First-principles data

N12 predicts that CuCoS2 (space group P21/m) has an energy of formation of -0.3 eV/atom.
r²SCAN predicts that rhombohedral barium hexafluorohafnate (space group R-3m, #166) (remark: doubtful) has a hole mass (harmonic mean over directions) of 3.254 m_e.
GGA-PBEsol gives tetragonal In3Zr (space group I4/mmm, #139) a density of states within about 0.2 eV of the Fermi level of 0.355 states/eV per atom and a mean Fermi velocity of 6.297 10⁵ m/s.
PET-OMat-S (machine-learned potential) gives La2Ag2SbP (space group P-6m2) a bulk modulus of 68 GPa.
r²SCAN predicts that Cs2Rb2BeAsP (space group R3m) (+2.25% biaxial strain in the (0001) plane) (remark: doubtful) has a static permittivity of 9.
LDA predicts that tetragonal Ta3ZrSi4Te4 (space group I4mm, #107) has a density of states within about 0.4 eV of the Fermi level of 0.400 states/eV per atom.
r²SCAN gives stannite-type CZGSe (-2% equibiaxial strain in (001)) (remark: doubtful: the gap is so narrow that the bands may be crossed or inverted) a computed band gap of 0.1 eV. Experimentally, unstrained Cu2ZnGeSe4 (phase not stated) has a band gap of 1.57 eV (300 K, direct, average or recommended value).
GGA-PBEsol gives hexagonal Ru2Si (space group P-62m, #189) (constrained to the Co2Si lattice) (remark: without LO-TO splitting) a top optical phonon of 662 cm-1.
r2SCAN+D3(BJ)-ATM predicts that trigonal Ga2Mg2S2Se3 (space group P-3m1, #164) has an energy of formation of -1.2 eV/atom.
MS1 gives rhombohedral KIBr2 (space group R-3m, #166) a computed smallest direct gap of 2.586 eV.
GGA-PBEsol predicts that Ga4CO4 (space group I-4) (+1.5% uniaxial strain along [110], other dimensions held) has a lowest optical phonon at the zone centre (negative if imaginary) of 150.5 cm⁻¹, a mean electronic relative permittivity of 4.494 and a long-wavelength refractive index (mean over directions) of 2.120.
GGA-PBEsol gives rhombohedral Ge3C (space group R3m, #160) a mean Fermi velocity of 4.316 10⁵ m/s, a shear modulus (Hill average) of 49.42 GPa, a Young's modulus (Hill average) of 125.5 GPa, an elastic constant C11 of 139.4 GPa, an elastic constant C12 of 58.12 GPa and an elastic constant C13 of 53.27 GPa.
HSEsol gives tetragonal Rh4Ti (space group I4/m, #87) a computed band gap of 0.0 eV.
SCAN gives HfZr2SSe5 (space group Cm) (remark: doubtful: it includes the strain energy of another functional's geometry) an energy of formation of -1.6 eV/atom.
optB88-vdW gives TaWNb8 (space group P-1) a computed band gap of 0.0 eV.
GGA-PBEsol predicts that tetragonal CuZr2Sc2 (space group I4/mmm, #139) (constrained to the Sc2Zr2Ag lattice) has a resistivity times mean free path, ρλ (along c) of 14.64 10⁻¹⁶ Ω m².